Calculated properties

Crystal	Space group	System	Theory	Remark	m$_{e}$* [m_0]
NaNbO$_{2}$S	#123	at 10 GPa	BLYP	doubtful	0.22
Ag$_{5}$Ti$_{2}$F$_{13}$ (silver titanium fluoride)	#12	+1.5% biaxial strain in the (001) plane	PBE	doubtful	3.35
Sc$_{3}$AlO$_{6}$ (scandium aluminum oxide)	#8	on the lattice of Ga3AlO6	PBEsol	-	0.85
Li$_{4}$PtPdF$_{12}$ (lithium platinum palladium fluoride)	#166	-	SCAN	-	2.80
La$_{2}$CrO$_{6}$ (lanthanum chromium oxide)	#121	-1% biaxial strain in the (001) plane	WC	-	1.33
B$_{6}$N$_{5}$As	#8	-	GFN1-xTB (tight binding)	doubtful	2.70
InGa$_{3}$N$_{4}$ (indium gallium nitride)	#6	+2% uniaxial strain along [010], other dimensions held	LDA	-	0.09
SnPI	Cm	+3.38% shear strain between [010] and [001]	PBEsol	doubtful: the k-points may have missed a band edge, or a crossing of bands	0.23
ZrGeO$_{4}$	#65	-	PBEsol	-	0.33
Br$_{2}$Cl$_{3}$F$_{3}$	#8	+2.25% biaxial strain in the (001) plane, other dimensions held	PBE+D3(BJ)	doubtful	1.74
Pb$_{2}$AlBiO$_{6}$ (lead aluminum bismuth oxide)	#225	at 8 GPa	PBEsol	-	0.25
Zr$_{3}$Si$_{3}$N$_{8}$	#166	-	PBE	-	0.52